- GaB4As4Sb (space group I-4): GGA-PBEsol direction-averaged hole mass m_h (harmonic mean) 0.266 m_e